When BiRuSe (P21/c, No. 14) is calculated with r2SCAN + spin-orbit coupling, the SOC-induced valence-band spin splitting is 0.00 meV, the valence-band spin-splitting coefficient α is 0.00 eV Å, the conduction-electron spin splitting is 0.00 meV and the conduction-band spin-splitting coefficient α is 0.00 eV Å.
When C9H9NO3 (P-1) is calculated with r2SCAN + spin-orbit coupling, the SOC-induced valence-band spin splitting is 0.00 meV, the valence-band spin-splitting coefficient α is 0.00 eV Å, the conduction-electron spin splitting is 0.00 meV and the conduction-band spin-splitting coefficient α is 0.00 eV Å.
When ScAl3C3 (P63/mmc) is calculated with r2SCAN + spin-orbit coupling, the SOC-induced valence-band spin splitting is 0.00 meV, the valence-band spin-splitting coefficient α is 0.00 eV Å, the conduction-electron spin splitting is 0.00 meV and the conduction-band spin-splitting coefficient α is 0.00 eV Å.
When CaSb2Te4 (R-3m) is calculated with r2SCAN + spin-orbit coupling, the SOC-induced valence-band spin splitting is 0.00 meV, the valence-band spin-splitting coefficient α is 0.00 eV Å, the conduction-electron spin splitting is 0.00 meV and the conduction-band spin-splitting coefficient α is 0.00 eV Å.